{"compound": "AuCu2Sn3 (10-10) surface", "space_group": "P-3m1", "system": "10.9 Å film", "method": "DFT (PBEsol)", "average DOS within approximately ±0.2 eV of the Fermi level [states/eV per atom]": 0.446}
{"compound": "Si (100) surface", "space_group": "C2/m", "system": "12.0 Å film, hydrogen-capped", "method": "hybrid DFT (HSE06)", "electron affinity [eV]": 3.5}
{"compound": "CaZn2", "space_group": "P63/mmc", "method": "DFT (r2SCAN)", "average DOS within approximately ±0.4 eV of the Fermi level [states/eV per atom]": 0.421}
{"compound": "W5Mo3 (110) surface", "space_group": "P4/mmm", "system": "8.9 Å film", "method": "DFT (r2SCAN)", "remark": "doubtful", "average DOS within approximately ±0.2 eV of the Fermi level [states/eV per atom]": 0.765}
{"compound": "Sr5MgIn4", "system": "(110)-cut slab, about 9 Å thick", "method": "DFT (PBEsol)", "a-axis length [Å]": 5.719, "b-axis lattice constant [Å]": 19.94, "mean NN distance [Å]": 3.425, "thickness t measured between outermost atomic centres [Å]": 5.803}
{"compound": "Sc12GaAl3", "space_group": "P4/mmm", "system": "neutral Sc monovacancy (site 4 of 5), 32-atom cell", "method": "HISS", "average DOS within approximately ±0.4 eV of the Fermi level [states/eV per atom]": 0.964}
{"compound": "CdHg2Zn2Se5", "space_group": "R3m", "method": "PET-MAD-S 1.6 (machine-learned potential)", "wavenumber of the lowest-lying optical phonon at the Brillouin zone centre (negative if imaginary) [cm-1]": 18.53}
{"compound": "ScPd12Sn3", "space_group": "P4/mmm", "method": "DFT (r2SCAN)", "remark": "doubtful: the average over energy may be far from the value at the Fermi level itself, and can even change the other way", "average DOS within approximately ±0.4 eV of the Fermi level [states/eV per atom]": 0.392}
{"compound": "LaTa2SiGeC", "space_group": "P4mm", "method": "LAK", "theoretical bandgap [eV]": 0.0}
{"compound": "ZnAl4O7", "space_group": "C2/c", "method": "M06-SX", "theoretical maximum gap around the Fermi energy [eV]": 6.279, "theoretical occupied-unoccupied gap [eV]": 6.279}
{"compound": "SrTiO3 (010) surface", "space_group": "P21/m", "system": "3.8 Å film", "method": "DFT (r2SCAN)", "surface energy [J/m²]": 0.8}
{"compound": "Rb2MgMnF6", "space_group": "Fm-3m", "method": "DFT (r2SCAN)", "highest spin magnetic moment among all atomic sites [μB]": 4.446}
{"compound": "W2Ir5Pt", "space_group": "Amm2", "system": "neutral W vacancy (site 1 of 2), 32-atom cell", "method": "r2SCAN-L", "average DOS within approximately ±0.4 eV of the Fermi level [states/eV per atom]": 0.594}
{"compound": "MgNi4P2 (11-20) surface", "space_group": "R-3m", "system": "3.8 Å film", "method": "hybrid DFT (HSE06)", "E_vac − EF [eV]": 4.4}
{"compound": "Ta4BiS7", "space_group": "Cm", "system": "middle pair", "method": "r2SCAN+D3(BJ)", "average DOS within approximately ±0.4 eV of the Fermi level [states/eV per atom]": 0.473}
{"compound": "NaAu3Co4O8", "space_group": "Imm2", "method": "hybrid DFT (HSE06)", "remark": "doubtful: the cell and its end members may not have kept one structure", "energy relative to the composition-weighted average of AuCoO2 and NaCoO2 in their P63/mmc forms [meV per atom]": 42.39}